Crystal, Space group, Case, Method, Result
Cu5Co4AlO10, #166, -, r2SCAN+U, ρ_calc 6.23 g/cm3; formation energy ΔEcp relative to the most competing phases 2 meV/atom
Mn3CrO4, #65, -, r2SCAN+U, ρ_calc 5.30 g/cm3; formation energy ΔEcp relative to the most competing phases 106 meV/atom
FeAlN2, P-4m2, -, r2SCAN, ρ_calc 4.29 g/cm3; formation energy ΔEcp relative to the most competing phases 27 meV/atom; cohesive energy 5.32 eV per atom
Li2MgGa4, #194, -, r2SCAN, ρ_calc 4.61 g/cm3; formation energy ΔEcp relative to the most competing phases 10 meV/atom; cohesive energy 2.60 eV per atom; electronic density of states at the Fermi level N(EF) 0.16 per eV per atom
Li4AsSe4I, I-4, no spin, r2SCAN, ρ_calc 3.58 g/cm3; cohesive energy 2.99 eV per atom
Na2SnCl4, #42, -, r2SCAN+rVV10, ρ_calc 2.80 g/cm3; cohesive energy 3.28 eV per atom
L12 La3In, -, -, r2SCAN+rVV10, ρ_calc 6.90 g/cm3; formation energy ΔEcp relative to the most competing phases 5 meV/atom; cohesive energy 4.23 eV per atom; electronic density of states at the Fermi level N(EF) 1.31 per eV per atom
Ba4PbBi2HfO12, R-3, -, r2SCAN, ρ_calc 8.08 g/cm3; cohesive energy 5.16 eV per atom; electronic density of states at the Fermi level N(EF) 0.097 per eV per atom